First-principles data

According to rMS-RPBEl, the (010) surface of ZrTiN (space group C2/m) (9.5 Å film) (remark: doubtful: it includes the strain energy of another functional's geometry) has a γ_surf of 2.15 J/m².